Simulation summary

Experiment gives unstrained MnCo2Sn (L2_1, Fm-3m) an ordered moment of 3.6 μB (for Mn). Within r2SCAN, MnCo2Sn [Fm-3m] (+1% [110] uniaxial strain) is found to have a density of states N(E) averaged over approximately EF ± 0.2 eV of 0.447 states/eV per atom, a Fermi-surface average of vF of 4.763 10⁵ m/s, a DOS spin polarization near EF of 14.45 %, a largest local spin magnetic moment μ_spin of 3.475 μB, a μ_orb of the most magnetic element of 0.019 μB and a strain energy of 0.978 meV/atom. Within HSE06+D3, C10H10Cl2HgN6O2 [P-1] (at 0.5 GPa) is found to have a maximum distance from N to its first-shell neighbors of 1.330 angstrom and a volumetric change of -3.836 %. Cu2In3Bi [Fmm2] was studied in r2SCAN, where its bulk modulus B0 equals 68 GPa. Pb7SnS8 [Fm-3m] was studied in HSE06, where its computed energy band gap equals 0.4 eV. ZrScCu [P4/nmm] (on the lattice of ZrTiCu) was studied in PBEsol, where its computed energy band gap equals 0.0 eV. Sn4Si7C [Pm] was studied in PET-OMAD-S (machine-learned potential), where its mean atomic volume equals 22 Å³ per atom. Ba2CoPtN [P4/mmm] (on the lattice of Ca2CoPtN) was studied in r2SCAN, where its mean nearest-neighbor separation equals 2.295 angstrom and its mean bond length between the Ba site and its 2 nearest neighbours equals 2.493 angstrom. α-CF4 [C2/c] (at 8 GPa) was studied in GLLB-SC, where its computed lowest direct band-gap energy E_dir equals 16.30 eV. ordered Zr0.25Ti0.75Se2 [R-3m] was studied in LDA, where its density of states N(E) averaged over approximately EF ± 0.4 eV equals 0.305 states/eV per atom. Cr3NbHf2N6 [P3m1] (at 7.5 GPa) was studied in PBEsol, where its magnetic moment per atom equals 0.6 μB/atom. Ti2MnPt2CoAl2 [P-4m2] was studied in N12, where its mean atomic volume equals 13 Å³ per atom. Within vdW-DF, CaAuGa6 [P4/mmm] is found to have a density of states N(E) averaged over approximately EF ± 0.2 eV of 0.297 states/eV per atom.